When the aqueous cleavage of the Si-N bond of Si(NH2)2F-N(SiH3)2 (a cluster model of silicon nitride) by water (helped by NH3) (3 further explicit waters, etchant at 1 mol/L, associative path) is calculated with ωB97M-V/SMD//B3LYP-D4 (remark: this method missed its lab check), the electronic energy of the sixth intermediate relative to the separated reactants (adduct) is -58.4 kJ/mol, the electronic energy of the seventh transition state relative to the separated reactants (H transfer) is -43.2 kJ/mol, the electronic energy of the seventh intermediate relative to the separated reactants (adduct) is -67.1 kJ/mol, the electronic energy of the eighth transition state relative to the separated reactants (Si-N breaks) is -63.0 kJ/mol and the electronic energy of the product complex relative to the separated reactants is -115.5 kJ/mol.